| Compound | Case | Theory | Remark | Result |
|---|---|---|---|---|
| dimerized Si(100) (2×1) fully covered by NH₂/H pairs, one per dimer, with the NH₂ groups in line along one side of the row | O atom (in O2Ru; bonded to Ru, and to Si of the surface) of reacted RuO4 (split into ORu (on Si) and 3 × O (on Si)), coverage 0.85 per nm² | r2SCAN+rVV10 | other products may be lower | bond distance R(O–Ru) 2.13 angstrom; O–Si bond length to the surface 1.63 angstrom; z coordinate relative to the highest non-hydrogen atom of the slab without adsorbate -0.8 angstrom |
| dimerized Ge(100) (2×1) fully covered by OH/H pairs, one per dimer, with the OH groups in line along one side of the row | O atom (in HO4Ru; bonded to Ru, and to 2 Ge of the surface) of reacted RuO4 (turned into HO4Ru (with H from the slab, on Ge)), coverage 0.78 per nm² | r2SCAN+rVV10 | other products may be lower | bond distance R(O–Ru) 2.10 angstrom; d_min(O_ads–Ge_surf) 1.83 angstrom; longest O–Ge bond length to the surface 1.87 angstrom; z coordinate relative to the highest non-hydrogen atom of the slab without adsorbate -0.9 angstrom |